Computed values

| crystal | system | theory | remark | result |
|---|---|---|---|---|
| surface reaction SiH₂Cl₂* → SiHCl₂* + H* over CoSi(100) (Co/Si termination) at an iPr-dad coverage of 0.6 per nm² | 1.56 nm² cell, iPr-dad: 1,4-diisopropyl-1,4-diazabutadiene | harmonic transition-state theory on r2SCAN+rVV10//rev-vdW-DF2 | the same calculation in rev-vdW-DF2 missed its lab check on clean surfaces' barriers; the energy of spin polarization is rev-vdW-DF2's; an adsorbed state may be short-lived; the slab's lower magnetic state isn't used | lg(k_fwd/s⁻¹) at 200 °C 10.3; lg(k_fwd/s⁻¹) at 300 °C 10.8; lg(k_fwd/s⁻¹) at 400 °C 11.2 |
| amorphous multicomponent oxide with In, Ga and Zn cations in a mole ratio of 1:3:2 | O atom (bonded to 1 Ga and 2 Zn at 1.80 to 1.97 Å), defect-free, melt-quenched sample 8 | r2SCAN | such values missed their lab check; a learned potential made the glass | ¹⁷O quadrupolar coupling constant C_Q 4.92 MHz; asymmetry parameter of the nuclear quadrupole interaction 0.20 |
| Hf-doped Σ11 (113)[11̄0] symmetric tilt grain boundary in fcc Ir | solute coverage of one atom per 0.86 nm² | r2SCAN | not checked against measurements | surface binding energy of the solute relative to a substitutional site in bulk Ir, negative for binding, at the most stable site on either fracture surface -0.32 eV |
| clean Rh(111) | C atom (in C8H13Pt; bonded to H, 2 C and Pt; one of 4 alike) of the adsorbed product of the step Pt(MeCp)Me3 → Pt(MeCp)Me2* + Me*, adsorption density 1.01 nm⁻² | r2SCAN ΔSCF on r2SCAN+rVV10 geometries | not checked against measurements; the product may have lower forms | initial-state part of the C 1s shift (relative to C bonded to H, 2 C and Pt in gaseous Pt(MeCp)Me3, C-C 1.43 Å, C-Pt 2.33 Å, after adding the adsorbate-free surface's work function) 1.43 eV |